First-principles data

amorphous In-Zn-O with In:Zn = 1:1, O atom (neighbours Zn at 2.10 Å (which has 4 O), In at 2.19 Å (5 O), Zn at 2.21 Å (5 O), In at 2.30 Å (6 O); 2.35 Å from the defect) at an O vacancy (charge +2; the missing O was bonded to 2 In and 2 Zn; nearest metals Zn at 2.1 Å, In at 2.3 Å, Zn at 2.5 Å, In at 3.0 Å and In at 3.6 Å) / LAK with a full core hole on r²SCAN geometries (remark: such values missed their lab check; a learned potential made the glass; includes a lasting rearrangement of the glass) / shift of the onset of the O K-edge absorption (relative to the same atom without the defect) -0.23 eV / shift of the centroid of the O K-edge absorption (relative to the same atom without the defect) -0.44 eV
amorphous In-Zn-O with In:Zn = 1:5, O atom (neighbours Zn at 1.94 Å (which has 3 O), Zn at 2.00 Å (4 O), Zn at 2.00 Å (4 O), Zn at 2.09 Å (4 O); 2.35 Å from the defect) at an O vacancy (charge +2; the missing O was bonded to 4 Zn; nearest metals Zn at 2.0 Å, Zn at 2.4 Å, Zn at 2.4 Å, Zn at 2.5 Å and Zn at 3.2 Å) / r²SCAN with half a core hole (remark: such values missed their lab check; a learned potential made the glass; includes a lasting rearrangement of the glass) / shift of the onset of the O K-edge absorption (relative to the same atom without the defect) -0.02 eV / shift of the centroid of the O K-edge absorption (relative to the same atom without the defect) -0.38 eV
amorphous In-Zn-O with In:Zn = 1:3, O atom (of a hydroxyl; neighbours Zn at 1.94 Å (which has 4 O), In at 2.07 Å (6 O); H at 1.001 Å; 1.0 Å from the defect) at interstitial H (charge +1; as a hydroxyl; nearest metals Zn at 2.4 Å, Zn at 2.5 Å, In at 2.6 Å, In at 2.9 Å and Zn at 2.9 Å) / r²SCAN with half a core hole (remark: such values missed their lab check; a learned potential made the glass; includes a lasting rearrangement of the glass) / shift of the onset of the O K-edge absorption (relative to the same atom without the defect) 2.07 eV / shift of the centroid of the O K-edge absorption (relative to the same atom without the defect) 1.51 eV
amorphous Ga-Zn-O with Ga:Zn = 2:1, O atom (of a hydroxyl; neighbours Ga at 1.89 Å (which has 4 O), Ga at 2.14 Å (5 O); H at 0.979 Å; 0.98 Å from the defect) at interstitial H (charge +1; as a hydroxyl; nearest metals Ga at 2.3 Å, Ga at 2.6 Å, Ga at 2.7 Å, Ga at 3.1 Å and Ga at 3.3 Å) / r²SCAN with half a core hole (remark: such values missed their lab check; a learned potential made the glass; includes a lasting rearrangement of the glass) / shift of the onset of the O K-edge absorption (relative to the same atom without the defect) 1.24 eV / shift of the centroid of the O K-edge absorption (relative to the same atom without the defect) 1.01 eV
amorphous In-Ga-O with In:Ga = 1:2, O atom (neighbours Ga at 1.82 Å (which has 4 O), Ga at 1.94 Å (5 O), Ga at 1.96 Å (5 O); 2.17 Å from the defect) at an O vacancy (charge +2; the missing O was bonded to 2 In and 1 Ga; nearest metals Ga at 2.1 Å, In at 2.2 Å, In at 2.4 Å, Ga at 2.9 Å and Ga at 3.4 Å) / r²SCAN with a full core hole (remark: such values missed their lab check; a learned potential made the glass) / shift of the onset of the O K-edge absorption (relative to the same atom without the defect) 0.22 eV / shift of the centroid of the O K-edge absorption (relative to the same atom without the defect) -0.03 eV
amorphous multicomponent oxide with In, Ga and Zn cations in a mole ratio of 2:1:2, O atom (neighbours Ga at 1.89 Å (which has 5 O), Zn at 2.07 Å (3 O), Zn at 2.07 Å (4 O), Zn at 2.12 Å (5 O), Zn at 2.32 Å (4 O); 3.16 Å from the defect) at an O vacancy (charge 0; the missing O was bonded to 1 Ga and 3 Zn; nearest metals Zn at 1.2 Å, Ga at 1.9 Å, Zn at 2.3 Å, Zn at 2.6 Å and Zn at 3.6 Å) / r²SCAN with half a core hole (remark: such values missed their lab check; a learned potential made the glass) / shift of the onset of the O K-edge absorption (relative to the same atom without the defect) -0.04 eV / shift of the centroid of the O K-edge absorption (relative to the same atom without the defect) -0.13 eV
amorphous multicomponent oxide with In, Ga and Zn cations in a mole ratio of 2:3:1, O atom (of a hydroxyl; neighbours Ga at 1.88 Å (which has 4 O), In at 2.22 Å (5 O); H at 0.978 Å; 0.98 Å from the defect) at interstitial H (charge +1; as a hydroxyl; nearest metals Ga at 2.3 Å, Zn at 2.5 Å, In at 2.6 Å, Ga at 3.0 Å and In at 3.2 Å) / r²SCAN with half a core hole (remark: such values missed their lab check; a learned potential made the glass) / shift of the onset of the O K-edge absorption (relative to the same atom without the defect) 2.01 eV / shift of the centroid of the O K-edge absorption (relative to the same atom without the defect) 0.95 eV
amorphous Ga-Zn oxide (Ga:Zn = 1:5), O atom (neighbours Zn at 1.93 Å (which has 4 O), Zn at 1.95 Å (3 O), Ga at 1.96 Å (4 O), Zn at 1.97 Å (4 O); 2.86 Å from the defect) at an O vacancy (charge +2; the missing O was bonded to 4 Zn; nearest metals Zn at 2.4 Å, Zn at 2.5 Å, Zn at 2.5 Å, Zn at 2.7 Å and Zn at 3.6 Å) / LAK with a full core hole on r²SCAN geometries (remark: such values missed their lab check; a learned potential made the glass) / shift of the onset of the O K-edge absorption (relative to the same atom without the defect) -0.31 eV / shift of the centroid of the O K-edge absorption (relative to the same atom without the defect) 0.01 eV
amorphous multicomponent oxide with In, Ga and Zn cations in a mole ratio of 3:1:2, O atom (of a hydroxyl; neighbours Zn at 2.01 Å (which has 4 O), Ga at 2.04 Å (5 O), Zn at 2.23 Å (5 O); H at 0.987 Å; 0.99 Å from the defect) at interstitial H (charge +1; as a hydroxyl; nearest metals In at 2.5 Å, Zn at 2.5 Å, Zn at 2.5 Å, Ga at 2.7 Å and Ga at 3.0 Å) / r²SCAN with half a core hole (remark: such values missed their lab check; a learned potential made the glass) / shift of the onset of the O K-edge absorption (relative to the same atom without the defect) 1.68 eV / shift of the centroid of the O K-edge absorption (relative to the same atom without the defect) 1.31 eV
amorphous In-Ga-Zn oxide (In:Ga:Zn = 3:1:1), O atom (neighbours Ga at 1.88 Å (which has 3 O), In at 2.07 Å (5 O), In at 2.10 Å (6 O); 2.94 Å from the defect) at an O vacancy (charge 0; the missing O was bonded to 2 In, 1 Ga and 1 Zn; nearest metals Ga at 1.4 Å, In at 2.0 Å, In at 2.2 Å, Zn at 2.6 Å and Ga at 3.2 Å) / LAK with a full core hole on r²SCAN geometries (remark: such values missed their lab check; a learned potential made the glass; it may ionize in a larger cell) / shift of the onset of the O K-edge absorption (relative to the same atom without the defect) -0.67 eV / shift of the centroid of the O K-edge absorption (relative to the same atom without the defect) 0.16 eV
amorphous multicomponent oxide with In, Ga and Zn cations in a mole ratio of 2:1:1, O atom (neighbours Ga at 1.84 Å (which has 4 O), Ga at 1.90 Å (4 O), In at 2.14 Å (5 O); 2.1 Å from the defect) at an O vacancy (charge +2; the missing O was bonded to 1 In, 2 Ga and 1 Zn; nearest metals In at 1.9 Å, Ga at 2.2 Å, Zn at 2.2 Å, Ga at 2.3 Å and Zn at 2.9 Å) / r²SCAN with a full core hole (remark: such values missed their lab check; a learned potential made the glass) / shift of the onset of the O K-edge absorption (relative to the same atom without the defect) -0.22 eV / shift of the centroid of the O K-edge absorption (relative to the same atom without the defect) -0.10 eV
amorphous Ga-Zn-O with Ga:Zn = 1:1, O atom (of a hydroxyl; neighbours Ga at 1.88 Å (which has 4 O), Zn at 2.07 Å (5 O), Zn at 2.27 Å (5 O); H at 1.001 Å; 1.0 Å from the defect) at interstitial H (charge +1; as a hydroxyl; nearest metals Ga at 2.2 Å, Zn at 2.4 Å, Zn at 2.5 Å, Zn at 2.6 Å and Ga at 2.7 Å) / r²SCAN with a full core hole (remark: such values missed their lab check; a learned potential made the glass) / shift of the onset of the O K-edge absorption (relative to the same atom without the defect) 1.94 eV / shift of the centroid of the O K-edge absorption (relative to the same atom without the defect) 0.84 eV
amorphous In-Ga-O with In:Ga = 1:1, O atom (neighbours Ga at 1.92 Å (which has 6 O), In at 2.03 Å (4 O), In at 2.20 Å (6 O); 3.03 Å from the defect) at an O vacancy (charge 0; the missing O was bonded to 1 In and 2 Ga; nearest metals In at 1.3 Å, Ga at 1.6 Å, In at 3.5 Å, Ga at 3.5 Å and Ga at 3.5 Å) / r²SCAN with a full core hole (remark: such values missed their lab check; a learned potential made the glass; includes a lasting rearrangement of the glass) / shift of the onset of the O K-edge absorption (relative to the same atom without the defect) -1.14 eV / shift of the centroid of the O K-edge absorption (relative to the same atom without the defect) 0.07 eV
amorphous In-Ga-O with In:Ga = 2:1, O atom (neighbours Ga at 1.89 Å (which has 6 O), In at 2.23 Å (6 O), In at 2.26 Å (6 O), In at 2.28 Å (4 O); 3.51 Å from the defect) at an O vacancy (charge 0; the missing O was bonded to 2 In and 2 Ga; nearest metals In at 1.7 Å, Ga at 1.7 Å, In at 2.1 Å, Ga at 2.9 Å and Ga at 3.6 Å) / r²SCAN with half a core hole (remark: such values missed their lab check; a learned potential made the glass; includes a lasting rearrangement of the glass) / shift of the onset of the O K-edge absorption (relative to the same atom without the defect) -0.79 eV / shift of the centroid of the O K-edge absorption (relative to the same atom without the defect) 0.11 eV
amorphous Ga-Zn-O with Ga:Zn = 5:1, O atom (neighbours Ga at 1.86 Å (which has 4 O), Ga at 1.90 Å (5 O), Ga at 2.13 Å (5 O), Zn at 2.15 Å (3 O); 3.45 Å from the defect) at an O vacancy (charge 0; the missing O was bonded to 2 Ga and 1 Zn; nearest metals Zn at 1.6 Å, Ga at 1.7 Å, Ga at 1.7 Å, Ga at 3.2 Å and Ga at 3.7 Å) / r²SCAN with half a core hole (remark: such values missed their lab check; a learned potential made the glass) / shift of the onset of the O K-edge absorption (relative to the same atom without the defect) -0.55 eV / shift of the centroid of the O K-edge absorption (relative to the same atom without the defect) 0.05 eV
amorphous Ga2O3 (a-Ga2O3), O atom (neighbours Ga at 1.91 Å (which has 5 O), Ga at 1.92 Å (4 O), Ga at 1.96 Å (4 O); 2.16 Å from the defect) at an O vacancy (charge +2; the missing O was bonded to 3 Ga; nearest metals Ga at 1.9 Å, Ga at 2.4 Å, Ga at 2.7 Å, Ga at 3.0 Å and Ga at 3.2 Å) / LAK with a full core hole on r²SCAN geometries (remark: such values missed their lab check; a learned potential made the glass) / shift of the onset of the O K-edge absorption (relative to the same atom without the defect) 0.27 eV / shift of the centroid of the O K-edge absorption (relative to the same atom without the defect) 0.01 eV